Computed values

α-cristobalite SiO2(101) with 4.9 single silanols per nm², reaction O-SiH2(NHtBu)* + iPrOH → O-SiH2(OiPr)* + tBuNH2 (co-reactant's ligand exchange; following O-H* + SiH2(NHtBu)2 → O-SiH2(NHtBu)* + tBuNH2; the grafted Si is bonded to one O of the surface), 1.63 nm² cell | HSE06-D3(BJ)//r²SCAN+rVV10 (remark: r2SCAN+rVV10 missed its lab check on barriers; a higher saddle may lie on the way) | E(TS) − E(adsorbed reactants) 0.82 eV | TS energy relative to isolated reactants -0.07 eV